Within r²SCAN, Cs3NpF6 (C2/m) is found to have a size of the spin moment per neptunium atom with spin-orbit interaction included of 3.30 Bohr magnetons and a total spin moment (SOC included) of 3.88 μB per formula unit.